Computed values

h-boron nitride, pair made of boron on the nitrogen site and hydrogen at an interstitial site (B_N–H_i), at the measured lattice, charge 0, spin 1/2, about Cs symmetry, nucleus: H with 2 B at 1.24 to 1.38 Å, part of the defect, 1.24 Å from the atom with the most spin / r2SCAN on HSE06 geometries / ¹H Fermi contact coupling: 31.2 MHz / ¹H anisotropic hyperfine constant b (A∥ = a + 2b): -10.4 MHz / site spin magnetisation (Voronoi-cell integration): 0.073 electrons